First-principles data

A Zn atom (bonded to 4 O at 2.01 to 2.04 Å) in amorphous Ga-Zn oxide (Ga:Zn = 2:1) (defect-free, quenched sample 2) was studied in LAK on r2SCAN geometries (remark: such values missed their lab check; a learned potential made the glass), where its QCC C_Q for Zn-67 equals 26.8 MHz.
Within HSE06 (partly with r2SCAN force constants) + T-matrix and Boltzmann transport, Be on Al's site in zinc-blende AlP in F-43m (charge -1, no free-carrier scattering, 1e20 defects/cm³, 300 K, relaxation-time approximation) (remark: the same calculation in r2SCAN missed its lab check on dopants that give free carriers; the defect's scattering is probably a little low) is found to have a phonon frequency at 50% thermal conductivity accumulation of 2.7 THz and a phonon MFP at 50% thermal conductivity accumulation of 300 nm.
Within optB88-vdW//r2SCAN+rVV10, the reaction Ru(dmbd)(CO)3 → C9H9O3Ru* + H* (by C-H scission; Ru(dmbd)(CO)3 = tricarbonyl(2,3-dimethylbutadiene)ruthenium) at a full inhibitor layer of ethanol (bound by EtOH → C2H5O* + ½ H2; 5.7 per nm²), less one molecule per cell, on Ru(0001) (clean surface) (1.57 nm² supercell) (remark: not checked against measurements; an unconfirmed saddle; the inhibitors move aside, over an unknown barrier) is found to have an apparent activation energy relative to the separated reactants of 0.97 eV, an activation barrier from the adsorbed state of 1.51 eV and a ΔE_TS, inhibited minus uninhibited surface, each at its best site of 3.84 eV.
Within r2SCAN meta-GGA, an O atom (bonded to 1 Ga and 3 Zn; 3.62 Å from the defect) at interstitial H (charge +1; as a hydroxyl; nearest metals In at 2.4 Å, In at 2.7 Å, Zn at 2.8 Å, Ga at 2.8 Å and In at 2.9 Å) in InGaZnO4 (amorphous) (remark: such values missed their lab check; a learned potential made the glass) is found to have an oxygen-17 quadrupolar coupling C_Q of -2.47 MHz and an asymmetry η_Q of the quadrupole coupling tensor of 0.67.
The reaction [C2H3O2]* + MoO2Cl2 → Cl* + [C2H3O2]MoO2Cl* at a full inhibitor layer of acetic acid (bound by AcOH → C2H3O2* + ½ H2; 7.4 per nm²) on W(110) (clean surface) (1.48 nm² supercell) was studied in rev-vdW-DF2//r2SCAN+rVV10 (remark: not checked against measurements), where its adsorbed-product state energy with respect to the isolated reactants equals 0.76 eV.
Within LC-ωPBE-D3(BJ)/SMD//B3LYP-D4, the aqueous oxidation of the Si-Si bond of Si(GeH3)2(OH)-SiH3 (a cluster model of SiGe) by HO2⁻ (extra explicit H2O: 3, etchant: 1 mol/L, reaction type: multistep oxidation) (remark: this method missed its lab check; the change with temperature is unreliable) is found to have a log10 of the per-bond transition state theory rate in s⁻¹ at 80 °C in 1 M etchant of 2.0.
Within one-shot HSE06 on r2SCAN+rVV10 orbitals and geometries, a freestanding Hf0.5Zr0.5O2 membrane with (101) faces and 8 cation layers, derived from the polar oIII polymorph (Pca2_1) (both faces modified, each with 2 × (2 F replacing one O) per 37 Å² cell, Hf and Zr occupying alternate planes, polar along c) (remark: not checked against measurements) is found to have a ΔE_bulk of the parent phase relative to the m-phase (P21/c) of 66.1 meV per cation.
The etch step (*O)SiF3 + H2O(g) → *OH + SiF3(OH)(g) (H2O breaking the last Si-O back bond; once the site has reacted with 2 HF) on α-cristobalite SiO2(101) with 4.9 F per nm² (1.63 nm² cell) was studied in r2SCAN+rVV10, where its ZPE correction to the activation energy from the adsorbed state equals -0.09 eV, its zero-point energy difference, transition state minus isolated reactants equals 0.00 eV, its ZPE correction to the reactant adsorption energy equals 0.09 eV and its zero-point contribution to ΔE_rxn from separated reactants to separated products equals 0.03 eV.
1L WSSe (S-W-Se, S side down) on 1L WSe2 in the AbA CbC configuration (stacking order: bottom → top, anions: uppercase, in-plane lattices: strained to match) was studied in HSE06 on r2SCAN+rVV10 geometries (remark: not checked against measurements), where its valence-band maximum (VBM) at K vs. vacuum above the slab equals -4.754 eV, its VBM weight on layer 1 from the bottom equals 100 %, its VBM weight on layer 2 from the bottom equals 0.00 %, its E_CBM(K) − E_vac (top side) equals -3.455 eV, its share of the CBM partial charge density in layer 1 from the bottom equals 0.00 % and its share of the CBM partial charge density in layer 2 from the bottom equals 100 %.
a Si vacancy near the interface of HfO2/SiO2 on Si0.75Ge0.25(001) strained to Si (7.3 Å into the Si0.75Ge0.25 from interface 1, the upper (001) face of Si0.75Ge0.25 against SiO2, at a site bonded to 2 Ge + 2 Si, Fermi level at the VBM of Si0.75Ge0.25, against Si) was studied in HISS (remark: one site in one model; not checked against measurements), where its E_form(q = +2) equals 4.10 eV.
Al adatom on fcc Cu(110), one per surface cell (surface cell area 108 Å²) was studied in r2SCAN meta-GGA, where its average interfacial Cu-Al bond length (added atoms to substrate) equals 2.46 Å.
Within scalar-relativistic MP2, the isolated neutral He–Re diatomic system (lowest state identified, atoms colliding head-on, vs. initial relative kinetic energy) (remark: not checked against measurements) is found to have a minimum approach distance at an energy of 300 eV of 0.4728 Å, a minimum approach distance at an energy of 1000 eV of 0.2988 Å and a minimum approach distance at an energy of 3000 eV of 0.1835 Å.
Within r2SCAN meta-GGA, amorphous indium zinc oxide (In:Zn = 1:2 in atomic ratio) with interstitial oxygen (site where the 0 charge state forms a peroxide anion, one O coordinated to three Zn at 2.04, 2.05 and 2.11 Å, the other to two Zn at 2.01 and 2.02 Å) (remark: a learned potential made the glass; not checked against measurements, and a related check on crystals missed; a single hole may be bound too weakly; one site in one model) is found to have a trap depth E_c − E_t (0/-1) of 0.01 eV and a trap level E_t − E_v (0/-1) of 0.90 eV.
Interstitial H next to interstitial H in HfSiO4 in I41/amd (charge -2, C2 symmetry, local vibrational mode: the 4th highest of 4, shared by the defect's H and H) was studied in r2SCAN meta-GGA, where its mode frequency (harmonic) equals 1385 cm⁻¹.
theta-copper dialuminide (crystal structure from r2SCAN) was studied in HSE06 + Boltzmann transport with a constant mean free path (remark: the same calculation in r2SCAN missed its lab check), where its apparent charge-carrier density from the modulus of the mean Hall constant at 295 K equals 9.45 ×10²² cm⁻³ and its μ_H(295 K) per nm of mean free path equals 0.856 cm2/V·s.
Within r2SCAN meta-GGA, an O atom (bonded to 2 In and 2 Ga; 3.06 Å from the defect) at an O vacancy (charge +2; the missing O was bonded to 2 In and 2 Ga; nearest metals Ga at 2.0 Å, In at 2.4 Å, In at 3.0 Å, Ga at 3.1 Å and In at 3.3 Å) in indium gallium oxide (amorphous, 1 In per 5 Ga) (remark: not checked against measurements; a learned potential made the glass; includes a lasting rearrangement of the glass; without the cell's charged background, about 0.2 eV higher per unit of positive charge; with the core hole its sign may differ) is found to have an initial-state O 1s core-level shift (CLS) from the mean O binding energy in the defect-free film of 0.51 eV and a defect-induced initial-state shift in the O 1s binding energy of the same atom of 0.33 eV.